Relaxed structures from a DFT study of dmap adsorbed on Al-terminated Ni2Al3(10-11)

They can include metastable forms and reference structures, such as a clean host or a free molecule. Learned potentials proposed many of the starting structures, and made any amorphous part.

A slab (Al60C5H12NNi30O), relaxed in rev-vdW-DF2 with the first 50 atoms held:
109
Lattice="11.7163 0 0 -5.5533 10.3166 0 0 0 27.5" pbc="T T F"
Al 5.361 1.13 6
Al 1.908 3.193 6
Al -1.546 5.256 6
Al 6.716 7.32 6
Al 3.262 9.383 6
Al 2.685 0.572 6.108
Al 8.154 1.882 6.054
Al -0.769 2.635 6.108
Al 4.7 3.946 6.054
Al 7.493 4.698 6.108
Al 1.246 6.009 6.054
Al 4.039 6.762 6.108
Al -2.208 8.072 6.054
Al 0.585 8.825 6.108
Al 6.055 10.136 6.054
Ni 9.837 0.777 7.418
Ni 6.383 2.841 7.418
Ni 2.929 4.904 7.418
Ni -0.524 6.967 7.418
Ni -3.978 9.031 7.418
Ni 7.162 0.221 7.528
Ni 3.708 2.284 7.528
Ni 0.254 4.348 7.528
Ni -3.2 6.411 7.528
Ni 5.063 8.474 7.528
Al 2.598 0.427 8.839
Al -0.856 2.49 8.839
Al 7.407 4.553 8.839
Al 3.953 6.617 8.839
Al 0.499 8.68 8.839
Al 5.391 1.179 8.892
Al 8.184 1.932 8.946
Al 1.937 3.243 8.892
Al 4.73 3.995 8.946
Al -1.517 5.306 8.892
Al 1.276 6.059 8.946
Al 6.746 7.369 8.892
Al -2.178 8.122 8.946
Al 3.292 9.433 8.892
Al 6.085 10.185 8.946
Ni 7.074 0.074 10.257
Ni 3.62 2.138 10.257
Ni 0.166 4.201 10.257
Ni -3.287 6.264 10.257
Ni 4.975 8.328 10.257
Ni 0.945 1.582 10.366
Ni 9.207 3.645 10.366
Ni 5.753 5.708 10.366
Ni 2.299 7.771 10.366
Ni -1.155 9.835 10.366
Al 8.101 1.806 11.646
Al 4.648 3.851 11.633
Al 1.204 5.926 11.626
Al 2.603 0.427 11.713
Al -0.855 2.519 11.721
Al 7.431 4.577 11.719
Al -1.464 5.361 11.722
Al 3.97 6.654 11.71
Al -2.264 7.981 11.686
Al 0.499 8.688 11.677
Al 6.009 10.036 11.662
Al 5.412 1.211 11.787
Al 1.956 3.274 11.761
Al 6.782 7.407 11.777
Al 3.311 9.481 11.769
Ni 5.649 5.536 13.13
Ni 0.829 1.42 13.169
Ni 2.953 4.974 13.22
Ni 2.207 7.587 13.174
Ni -1.266 9.651 13.224
Ni 9.897 0.853 13.278
Ni 6.426 2.93 13.286
Ni 9.064 3.446 13.262
Ni -0.459 7.098 13.257
Ni -3.908 9.066 13.341
Al 2.703 0.655 14.443
Al 7.952 1.52 14.407
Al 4.537 3.736 14.418
Al -1.574 5.281 14.361
Al 1.066 5.734 14.385
Al 0.712 8.986 14.371
Al 5.297 1.156 14.495
Al -0.73 2.724 14.487
Al 1.891 3.182 14.47
Al 7.474 4.76 14.498
Al 4.024 6.722 14.491
Al 6.597 7.324 14.502
Al 3.359 9.295 14.476
Al 5.959 9.945 14.464
Al -2.294 7.867 14.618
O 7.127 6.044 15.873
H -0.281 7.312 16.93
N -2.317 7.904 16.864
H -0.555 9.084 16.94
H -2.094 5.818 17.018
H -4.172 8.941 17.018
H -2.72 9.966 17.093
C 7.505 6.182 17.251
C -0.919 8.118 17.32
C -2.752 6.596 17.443
C -3.148 9.003 17.408
H 7.907 4.069 17.541
H 6.837 6.949 17.684
H 6.213 4.551 17.829
C 7.26 4.856 17.962
H -0.874 8.12 18.424
H -2.565 6.638 18.534
H -3.163 8.96 18.513
H 7.468 4.936 19.039

A slab (Al60C5H12NNi30O), relaxed in rev-vdW-DF2 with the first 50 atoms held:
109
Lattice="11.7163 0 0 -5.5533 10.3166 0 0 0 27.5" pbc="T T F"
Al 5.361 1.13 6
Al 1.908 3.193 6
Al -1.546 5.256 6
Al 6.716 7.32 6
Al 3.262 9.383 6
Al 2.685 0.572 6.108
Al 8.154 1.882 6.054
Al -0.769 2.635 6.108
Al 4.7 3.946 6.054
Al 7.493 4.698 6.108
Al 1.246 6.009 6.054
Al 4.039 6.762 6.108
Al -2.208 8.072 6.054
Al 0.585 8.825 6.108
Al 6.055 10.136 6.054
Ni 9.837 0.777 7.418
Ni 6.383 2.841 7.418
Ni 2.929 4.904 7.418
Ni -0.524 6.967 7.418
Ni -3.978 9.031 7.418
Ni 7.162 0.221 7.528
Ni 3.708 2.284 7.528
Ni 0.254 4.348 7.528
Ni -3.2 6.411 7.528
Ni 5.063 8.474 7.528
Al 2.598 0.427 8.839
Al -0.856 2.49 8.839
Al 7.407 4.553 8.839
Al 3.953 6.617 8.839
Al 0.499 8.68 8.839
Al 5.391 1.179 8.892
Al 8.184 1.932 8.946
Al 1.937 3.243 8.892
Al 4.73 3.995 8.946
Al -1.517 5.306 8.892
Al 1.276 6.059 8.946
Al 6.746 7.369 8.892
Al -2.178 8.122 8.946
Al 3.292 9.433 8.892
Al 6.085 10.185 8.946
Ni 7.074 0.074 10.257
Ni 3.62 2.138 10.257
Ni 0.166 4.201 10.257
Ni -3.287 6.264 10.257
Ni 4.975 8.328 10.257
Ni 0.945 1.582 10.366
Ni 9.207 3.645 10.366
Ni 5.753 5.708 10.366
Ni 2.299 7.771 10.366
Ni -1.155 9.835 10.366
Al 4.655 3.868 11.639
Al -2.26 8.011 11.637
Al 2.584 0.426 11.701
Al 8.101 1.776 11.684
Al -0.825 2.515 11.725
Al 7.404 4.567 11.7
Al -1.497 5.37 11.73
Al 1.197 5.912 11.651
Al 3.972 6.636 11.716
Al 0.52 8.727 11.726
Al 3.332 9.477 11.713
Al 6.006 10.04 11.69
Al 5.409 1.232 11.785
Al 1.966 3.263 11.792
Al 6.782 7.414 11.766
Ni 9.12 3.496 13.109
Ni 9.9 0.835 13.181
Ni 5.623 5.509 13.222
Ni -0.481 7.058 13.229
Ni 2.191 7.599 13.151
Ni -1.244 9.655 13.226
Ni 0.798 1.399 13.3
Ni 6.494 2.921 13.334
Ni 2.969 4.978 13.281
Ni -3.957 9.163 13.328
Al 2.845 0.8 14.372
Al 4.478 3.535 14.371
Al 7.585 4.841 14.422
Al -1.492 5.225 14.399
Al 6.626 7.356 14.441
Al -2.412 7.754 14.375
Al 3.21 9.412 14.361
Al 5.563 1.038 14.488
Al 1.76 3.25 14.498
Al 1.118 5.841 14.468
Al 4.041 6.838 14.468
Al 0.607 8.789 14.529
Al 8.212 1.781 14.616
Al -0.878 2.634 14.579
Al 5.887 9.976 14.666
O 9.548 2.192 15.958
H 1.865 0.501 16.925
H -3.948 9.046 16.912
N 5.992 10.208 16.93
H 0.116 1.976 17.112
H 5.588 8.155 17.245
C 9.711 1.68 17.288
H 4.147 9.183 17.254
C -4.307 9.999 17.323
H 9.006 0.836 17.412
C -0.572 1.21 17.515
C 5.197 9.129 17.568
H 8.349 3.164 18.061
H -1.652 3.617 18.201
C 9.354 2.78 18.284
H -4.217 9.986 18.425
H -0.393 1.149 18.606
H 5.267 9.213 18.669
H 9.364 2.402 19.317

A slab (Al60C5H12NNi30O), relaxed in rev-vdW-DF2 with the first 50 atoms held:
109
Lattice="11.7163 0 0 -5.5533 10.3166 0 0 0 27.5" pbc="T T F"
Al 5.361 1.13 6
Al 1.908 3.193 6
Al -1.546 5.256 6
Al 6.716 7.32 6
Al 3.262 9.383 6
Al 2.685 0.572 6.108
Al 8.154 1.882 6.054
Al -0.769 2.635 6.108
Al 4.7 3.946 6.054
Al 7.493 4.698 6.108
Al 1.246 6.009 6.054
Al 4.039 6.762 6.108
Al -2.208 8.072 6.054
Al 0.585 8.825 6.108
Al 6.055 10.136 6.054
Ni 9.837 0.777 7.418
Ni 6.383 2.841 7.418
Ni 2.929 4.904 7.418
Ni -0.524 6.967 7.418
Ni -3.978 9.031 7.418
Ni 7.162 0.221 7.528
Ni 3.708 2.284 7.528
Ni 0.254 4.348 7.528
Ni -3.2 6.411 7.528
Ni 5.063 8.474 7.528
Al 2.598 0.427 8.839
Al -0.856 2.49 8.839
Al 7.407 4.553 8.839
Al 3.953 6.617 8.839
Al 0.499 8.68 8.839
Al 5.391 1.179 8.892
Al 8.184 1.932 8.946
Al 1.937 3.243 8.892
Al 4.73 3.995 8.946
Al -1.517 5.306 8.892
Al 1.276 6.059 8.946
Al 6.746 7.369 8.892
Al -2.178 8.122 8.946
Al 3.292 9.433 8.892
Al 6.085 10.185 8.946
Ni 7.074 0.074 10.257
Ni 3.62 2.138 10.257
Ni 0.166 4.201 10.257
Ni -3.287 6.264 10.257
Ni 4.975 8.328 10.257
Ni 0.945 1.582 10.366
Ni 9.207 3.645 10.366
Ni 5.753 5.708 10.366
Ni 2.299 7.771 10.366
Ni -1.155 9.835 10.366
Al 8.106 1.807 11.64
Al -2.24 7.999 11.642
Al 5.995 10.046 11.649
Al 2.629 0.467 11.724
Al -0.846 2.522 11.722
Al 1.959 3.301 11.709
Al 4.634 3.849 11.683
Al 7.421 4.56 11.707
Al -1.49 5.367 11.746
Al 1.191 5.92 11.69
Al 3.962 6.657 11.726
Al 6.79 7.415 11.736
Al 0.505 8.671 11.706
Al 5.429 1.219 11.787
Al 3.299 9.472 11.78
Ni 0.843 1.404 13.141
Ni 5.66 5.559 13.114
Ni 9.092 3.433 13.229
Ni 2.954 4.986 13.182
Ni -3.917 9.11 13.236
Ni -1.271 9.674 13.219
Ni 9.884 0.849 13.279
Ni 6.396 2.976 13.341
Ni -0.413 7.048 13.345
Ni 2.208 7.56 13.291
Al 7.898 1.492 14.375
Al 1.944 3.163 14.354
Al 7.568 4.84 14.432
Al -1.474 5.192 14.403
Al 6.666 7.349 14.409
Al -2.381 7.753 14.392
Al 0.699 9.064 14.387
Al 2.642 0.581 14.527
Al 5.185 1.259 14.492
Al -0.702 2.662 14.487
Al 3.382 9.283 14.473
Al 5.97 9.947 14.467
Al 4.571 3.95 14.625
Al 4.085 6.668 14.586
Al 1.196 5.785 14.664
O 4.294 5.337 15.976
N 1.396 5.909 16.928
H 2.58 7.687 16.96
H 2.206 3.97 17.078
H -0.709 6.146 17.079
H 0.826 7.938 17.065
H -0.133 4.459 17.199
C 3.886 5.305 17.346
C 1.652 7.291 17.393
C 2.404 4.967 17.512
C 0.08 5.498 17.486
H 4.545 3.265 17.687
H 4.094 6.305 17.771
H 5.793 4.509 17.968
C 4.727 4.274 18.092
H 1.714 7.32 18.498
H 2.205 4.905 18.6
H 0.096 5.588 18.588
H 4.49 4.266 19.166

A slab (Al60C5H12NNi30O), relaxed in rev-vdW-DF2 with the first 50 atoms held:
109
Lattice="11.7163 0 0 -5.5533 10.3166 0 0 0 27.5" pbc="T T F"
Al 5.361 1.13 6
Al 1.908 3.193 6
Al -1.546 5.256 6
Al 6.716 7.32 6
Al 3.262 9.383 6
Al 2.685 0.572 6.108
Al 8.154 1.882 6.054
Al -0.769 2.635 6.108
Al 4.7 3.946 6.054
Al 7.493 4.698 6.108
Al 1.246 6.009 6.054
Al 4.039 6.762 6.108
Al -2.208 8.072 6.054
Al 0.585 8.825 6.108
Al 6.055 10.136 6.054
Ni 9.837 0.777 7.418
Ni 6.383 2.841 7.418
Ni 2.929 4.904 7.418
Ni -0.524 6.967 7.418
Ni -3.978 9.031 7.418
Ni 7.162 0.221 7.528
Ni 3.708 2.284 7.528
Ni 0.254 4.348 7.528
Ni -3.2 6.411 7.528
Ni 5.063 8.474 7.528
Al 2.598 0.427 8.839
Al -0.856 2.49 8.839
Al 7.407 4.553 8.839
Al 3.953 6.617 8.839
Al 0.499 8.68 8.839
Al 5.391 1.179 8.892
Al 8.184 1.932 8.946
Al 1.937 3.243 8.892
Al 4.73 3.995 8.946
Al -1.517 5.306 8.892
Al 1.276 6.059 8.946
Al 6.746 7.369 8.892
Al -2.178 8.122 8.946
Al 3.292 9.433 8.892
Al 6.085 10.185 8.946
Ni 7.074 0.074 10.257
Ni 3.62 2.138 10.257
Ni 0.166 4.201 10.257
Ni -3.287 6.264 10.257
Ni 4.975 8.328 10.257
Ni 0.945 1.582 10.366
Ni 9.207 3.645 10.366
Ni 5.753 5.708 10.366
Ni 2.299 7.771 10.366
Ni -1.155 9.835 10.366
Al 8.128 1.797 11.637
Al 4.66 3.859 11.643
Al 1.186 5.934 11.645
Al -2.261 8.011 11.632
Al 6.012 10.061 11.615
Al 5.438 1.224 11.737
Al 1.976 3.308 11.708
Al 7.433 4.567 11.717
Al 3.968 6.643 11.703
Al 0.5 8.716 11.727
Al 2.628 0.482 11.772
Al -0.817 2.544 11.773
Al -1.507 5.363 11.755
Al 6.768 7.407 11.767
Al 3.314 9.463 11.764
Ni 9.866 0.84 13.226
Ni 0.814 1.37 13.241
Ni 2.99 4.999 13.217
Ni 5.651 5.512 13.196
Ni -0.462 7.039 13.248
Ni 2.174 7.582 13.21
Ni 6.426 2.927 13.257
Ni 9.121 3.417 13.27
Ni -3.927 9.091 13.263
Ni -1.327 9.642 13.3
Al 1.906 3.172 14.344
Al 5.83 9.763 14.318
Al 5.263 1.151 14.399
Al 7.944 1.564 14.399
Al 4.531 3.709 14.436
Al -1.461 5.163 14.44
Al 1.113 5.726 14.442
Al -2.401 7.677 14.361
Al 7.572 4.765 14.462
Al 4.08 6.833 14.456
Al 6.699 7.266 14.47
Al 0.6 8.901 14.479
Al 3.214 9.363 14.471
Al 2.577 0.536 14.687
Al -0.8 2.508 14.692
H 11.599 0.196 16.308
O -0.795 2.16 16.44
N 2.369 0.462 16.899
C -0.16 1.074 17.03
H 1.549 2.4 16.998
H -4.368 9.002 16.989
H -2.608 8.751 17.087
H 4.469 0.258 17.16
H 3.869 1.942 17.171
C 1.309 1.403 17.401
C -3.435 9.405 17.401
C 3.654 0.915 17.496
H 9.73 0.31 17.886
C 10.741 0.584 18.222
H 1.414 1.453 18.502
H -3.486 9.409 18.505
H 3.586 0.878 18.598
H 5.65 10.023 18.7
H 10.656 1.391 18.965

A slab (Al60C5H12NNi30O), relaxed in rev-vdW-DF2 with the first 50 atoms held:
109
Lattice="11.7163 0 0 -5.5533 10.3166 0 0 0 27.5" pbc="T T F"
Al 5.361 1.13 6
Al 1.908 3.193 6
Al -1.546 5.256 6
Al 6.716 7.32 6
Al 3.262 9.383 6
Al 2.685 0.572 6.108
Al 8.154 1.882 6.054
Al -0.769 2.635 6.108
Al 4.7 3.946 6.054
Al 7.493 4.698 6.108
Al 1.246 6.009 6.054
Al 4.039 6.762 6.108
Al -2.208 8.072 6.054
Al 0.585 8.825 6.108
Al 6.055 10.136 6.054
Ni 9.837 0.777 7.418
Ni 6.383 2.841 7.418
Ni 2.929 4.904 7.418
Ni -0.524 6.967 7.418
Ni -3.978 9.031 7.418
Ni 7.162 0.221 7.528
Ni 3.708 2.284 7.528
Ni 0.254 4.348 7.528
Ni -3.2 6.411 7.528
Ni 5.063 8.474 7.528
Al 2.598 0.427 8.839
Al -0.856 2.49 8.839
Al 7.407 4.553 8.839
Al 3.953 6.617 8.839
Al 0.499 8.68 8.839
Al 5.391 1.179 8.892
Al 8.184 1.932 8.946
Al 1.937 3.243 8.892
Al 4.73 3.995 8.946
Al -1.517 5.306 8.892
Al 1.276 6.059 8.946
Al 6.746 7.369 8.892
Al -2.178 8.122 8.946
Al 3.292 9.433 8.892
Al 6.085 10.185 8.946
Ni 7.074 0.074 10.257
Ni 3.62 2.138 10.257
Ni 0.166 4.201 10.257
Ni -3.287 6.264 10.257
Ni 4.975 8.328 10.257
Ni 0.945 1.582 10.366
Ni 9.207 3.645 10.366
Ni 5.753 5.708 10.366
Ni 2.299 7.771 10.366
Ni -1.155 9.835 10.366
Al 4.649 3.883 11.637
Al 6.009 10.058 11.639
Al 2.595 0.44 11.7
Al 5.411 1.243 11.73
Al 8.105 1.785 11.652
Al -0.836 2.51 11.717
Al 7.428 4.6 11.725
Al -1.477 5.35 11.714
Al 1.197 5.913 11.691
Al 3.938 6.614 11.698
Al -2.26 7.966 11.684
Al 0.531 8.706 11.727
Al 1.974 3.288 11.764
Al 6.763 7.422 11.785
Al 3.321 9.453 11.793
Ni 9.1 3.474 13.149
Ni -1.242 9.686 13.109
Ni 0.815 1.381 13.223
Ni 6.428 2.931 13.229
Ni 5.664 5.528 13.226
Ni -0.461 7.023 13.183
Ni 9.877 0.851 13.282
Ni 2.953 5.035 13.327
Ni 2.153 7.589 13.3
Ni -3.869 9.111 13.331
Al 2.778 0.713 14.421
Al 5.42 1.096 14.399
Al 1.818 3.229 14.438
Al 4.496 3.625 14.375
Al -1.593 5.283 14.364
Al 4.202 6.995 14.365
Al 5.83 9.723 14.371
Al 8.028 1.718 14.47
Al -0.767 2.709 14.47
Al 7.517 4.663 14.527
Al 6.918 7.228 14.488
Al 3.109 9.442 14.498
Al -2.154 7.97 14.61
Al 0.471 8.819 14.586
Al 1.084 5.848 14.667
O -0.828 8.38 15.963
H 3.028 4.98 16.898
N 1.21 6.076 16.926
H 3.223 6.761 16.913
H 1.43 8.168 17.126
H 0.888 4.009 17.244
H -0.592 4.978 17.261
C 2.636 5.919 17.312
H -1.354 6.923 17.323
C -0.683 7.802 17.268
C 0.762 7.377 17.514
C 0.461 4.966 17.569
H -2.136 9.179 18.073
C -1.121 8.829 18.307
H -0.448 9.701 18.291
H 2.733 5.908 18.413
H 0.929 7.312 18.607
H 0.536 5.053 18.669
H -1.124 8.398 19.32
